WPd4 (space group R-3m); r2SCAN; N(E_F) with SOC 1.02 per eV per atom